Simulation summary

## clean Cu(111) surface, reaction Hf(NMe2)4 → C8H23HfN4* + H* (by C-H scission; Hf(NMe2)4 = tetrakis(dimethylamido)hafnium) at a full inhibitor layer of benzotriazole (bound by benzotriazole → C6H4N3* + ½ H2; 4.7 per nm²), 1.48 nm² cell, gas at 10 Pa
transition-state theory on r2SCAN+rVV10 results
remark: not checked against measurements; a surface atom is drawn up, over an unknown barrier; from a constrained structure, not a true saddle; the final products' energy is unknown; with estimated vibrations
log10 of the site-normalized net reaction rate in s⁻¹ at 150 °C, with competing channels neglected: -44.5
log10 of the site-normalized net reaction rate in s⁻¹ at 250 °C, with competing channels neglected: -37.0
log10 of the site-normalized net reaction rate in s⁻¹ at 350 °C, with competing channels neglected: -31.9

## cubic Mo in Im-3m, solute Mn on the (110) surface, unreconstructed, with the step along [1-11], on the vicinal (5 4 -1) surface with terraces 11.5 Å wide, one Mn per 8.1 Å of step, with Mn in place of a step-edge Mo atom
r2SCAN+rVV10 on rescaled PBEsol geometries results
remark: relaxed with another moment than this method's
Mn magnetic moment: 3.6 μ_B

## amorphous In-Ga-Zn oxide (In:Ga:Zn = 4:1:1), In atom (bonded to 6 O; 3.94 Å from the defect) at interstitial H (charge -1; as H on metal; nearest metals Zn at 1.7 Å, In at 2.1 Å, Ga at 2.2 Å, In at 3.2 Å and In at 3.7 Å)
r²SCAN results
remark: such values missed their lab check, which had only other elements; a learned potential made the glass; usually not the lowest form at this charge; includes a lasting rearrangement of the glass
C_Q(¹¹⁵In): 91 MHz
EFG asymmetry parameter η: 0.19

## gas-phase dissociative ionization e⁻ + MoO2Cl2(NMe3) → MoO2Cl(NMe3) + Cl⁺ + 2 e⁻
ωB97M-V//ωB97X-D3(BJ) results
remark: not checked against measurements
thermochemical threshold at 0 K: 16.15 eV